Formula; Symmetry; Case; Method; Remark; Result
Ga₄BAs₄Sb; R3m; -; PBEsol; without LO-TO splitting; highest zone-center phonon frequency 603 cm⁻¹
YPd5Te; P4/mmm; -; vdW-DF3-opt2; -; formation energy -0.6 eV per atom
Sr₂Ag₂AsPO₈; Amm2; uniaxial strain ∥ [010]: -1%; r²SCAN; without LO-TO splitting; highest zone-center phonon frequency 1022 cm⁻¹
Mn₅S₂Te₃; R3m; -; PET-OMat-S (machine-learned potential); not the ground state; lowest optical phonon at the zone centre (negative if imaginary) 18.79 cm⁻¹
Sc₆WO₁₂; R3̄; -; HSE06; -; lowest optical phonon at the zone centre (negative if imaginary) 135.0 cm⁻¹
TiNbAlC; P3̄m1; -; r2SCAN+SOC; -; density of states within about 0.2 eV of the Fermi level 0.287 states/eV per atom
Rb₂K₂Sr₃CaAs₄; Fmm2; -; PBEsol; -; volume 37 Å³ per atom
SrPb3Ga4O10; P1; -; GW (G0W0 from r2SCAN); -; theoretical band gap 2.9 eV